Computed values

free-standing (011) slab of nonpolar orthorhombic (Pbcn) ZrO2 with 8 cation layers, indexed on a 5.0 × 5.6 × 5.2 Å cell, with 2 H2O taken up on each face per 38 Å² cell; r2SCAN+rVV10 (remark: not checked against measurements; the Pbcn crystal isn't quite a minimum; it may have no barrier to the lower form; only metastable); longitudinal surface stress along the 5.03 Å edge of the surface cell (negative if compressive): 0.27 N/m; surface stress perpendicular to the 5.03 Å cell edge (tensile positive): 5.01 N/m; magnitude of the shear component of the surface stress along the 5.03 Å axis: 0.00 N/m
the gas-phase ion-pair formation e⁻ + GaCl2I → GaClI⁺ + Cl⁻ + e⁻; B2GP-PLYP-D3(BJ)//ωB97X-D3(BJ) (remark: not checked against measurements); 0 K thermochemical limit for the reaction: 8.17 eV
gas-phase dissociative ionization e⁻ + Ti(NCO)(OMe)3 → Ti(NCO)(OMe)2⁺ + OCH3 + 2 e⁻; PBE0-D3(BJ)//ωB97X-D3(BJ) (remark: not checked against measurements); 0 K thermochemical limit for the reaction: 11.07 eV
4H-SiC in P63mc, interstitial Cu, 4H polytype, charge +1, no free-carrier scattering, 1e20 defects/cm³; PBEsol (partly with r2SCAN force constants) + T-matrix and Boltzmann transport (remark: the same calculation in r2SCAN missed its lab check on dopants that give free carriers; the defect's scattering is probably a little low; from a small supercell, whose images affect the defect strongly); average rate of phonon scattering by defects at 2 THz: 0.71 ns⁻¹; average rate of phonon scattering by defects at 3 THz: 6.6 ns⁻¹; average rate of phonon scattering by defects at 4 THz: 84 ns⁻¹; average rate of phonon scattering by defects at 6 THz: 120 ns⁻¹; average rate of phonon scattering by defects at 8 THz: 73 ns⁻¹; average rate of phonon scattering by defects at 12 THz: 69 ns⁻¹
GaN(0001) after 3.8 HF per nm² adsorb on a surface having three Ga–OH and one Ga–H2O per four top-layer Ga atoms, removal of one surface atom as NH3(g), 1.05 nm² cell; rev-vdW-DF2//r2SCAN+rVV10 (remark: not checked against measurements; a rebuilt layer, which a real surface needn't reach; an upper bound; the polar slab has an unscreened field; the starting surface has a lower form); minimum removal energy over the sites sampled, any ligands coming from the surface: 1.47 eV
GaAl7N8 in Cm, No. 8, substitutional Be impurity at the Al site (Be_{Al}), an ordered alloy, on the 4b site with 4 N neighbours at a mean 1.89 Å, with the pure elements as reservoirs; r2SCAN with HSE06 band edges (remark: not checked against measurements); energy of defect formation with the Fermi level at the gap centre: 1.89 eV; most stable charge state with the Fermi level at midgap: -1 e
bare Mo(110), reaction Hf(NMe2)4 → Hf(NMe2)3* + NMe2* (Hf(NMe2)4 = tetrakis(dimethylamido)hafnium) at a full inhibitor layer of (dimethylamino)trimethylsilane (bound by SiMe3(NMe2) → SiC5H14N* + ½ H2; 2.0 per nm²), 1.54 nm² cell, gas at 10 Pa; transition-state theory on r2SCAN+rVV10 (remark: not checked against measurements; the inhibitors move aside, over an unknown barrier; the product can fall back, so it assumes a further step that takes 1 s; with estimated vibrations); log10(r_net / s⁻¹) per site at 150 °C, competing reactions neglected: -23.7; log10(r_net / s⁻¹) per site at 250 °C, competing reactions neglected: -22.9; log10(r_net / s⁻¹) per site at 350 °C, competing reactions neglected: -22.2
gas-phase reaction Rh(dmap)3 + NH3 → Rh(NH2)(dmap)2 + Hdmap, dmap: 1-dimethylamino-2-propoxo; transition-state theory on ωB97M(2)//PBE0-D3(BJ) (remark: not checked against measurements; the saddle lies below the separated products; the reactants first form a complex; the barrier from the reactants' complex may be much higher); lg(k′/s⁻¹) at 200 °C and 100 Pa coreactant partial pressure, pseudo-first-order: 2.6; lg(k′/s⁻¹) at 300 °C and 100 Pa coreactant partial pressure, pseudo-first-order: 2.6; lg(k′/s⁻¹) at 400 °C and 100 Pa coreactant partial pressure, pseudo-first-order: 2.6
reaction Ni(tmeda)Cl2* → Ni(CH3N(CH3)CH2CHN(CH3)CH3)Cl2* + H* on Al/Ni-terminated NiAl(110) precovered with 6.1 Cl per nm², 1.64 nm² cell, tmeda: tetramethylethylenediamine; harmonic transition-state theory on optB88-vdW//rev-vdW-DF2 (remark: the same calculation in rev-vdW-DF2 missed its lab check on clean surfaces' barriers; the layer rearranges into a higher form than its reference, and a lower one may exist; the search may have missed a lower arrangement of the layer; may be too fast, as any rise to the separated fragments isn't counted); log10 k_fwd (s⁻¹) at 200 °C: -10.1; log10 k_fwd (s⁻¹) at 300 °C: -6.1; log10 k_fwd (s⁻¹) at 400 °C: -3.2; log10 of the reactive sticking probability at 300 °C, assuming no blocking by the layer: -5.9
ZrCuSn in Pnma, No. 62, r2SCAN structure, axes b < a < c; PBEsol + Boltzmann transport with a constant mean free path (remark: the same calculation in r2SCAN missed its lab check; so anisotropic that a polycrystal's value can lie far from the mean); Hall carrier concentration nH at 295 K (from the magnitude of the mean RH): 1.21 ×10²² cm⁻³; μH/λ at 295 K (mean free path λ in nm): 2.41 cm2/V·s
clean W(110) surface, reaction [C8H20NSi]* + HfCl4 → Cl* + [C8H20NSi]HfCl3* at a full inhibitor layer of butyl(dimethylamino)dimethylsilane (bound by SiMe2(nBu)(NMe2) → SiC8H20N* + ½ H2; 2.0 per nm²), 1.48 nm² cell, gas at 10 Pa; transition-state theory on optB88-vdW//r2SCAN+rVV10 (remark: not checked against measurements; from a constrained structure, not a true saddle; the product can fall back, so it assumes a further step that takes 1 s; with estimated vibrations); log10(r_net / s⁻¹) per site at 150 °C, competing reactions neglected: -18.5; log10(r_net / s⁻¹) per site at 250 °C, competing reactions neglected: -17.6; log10(r_net / s⁻¹) per site at 350 °C, competing reactions neglected: -17.0
gas-phase ion-pair formation e⁻ + GeMe2Cl2 → GeMe2Cl⁺ + Cl⁻ + e⁻; CCSD(T)//ωB97X-D3(BJ) (remark: not checked against measurements); 0 K thermochemical limit for the reaction: 7.72 eV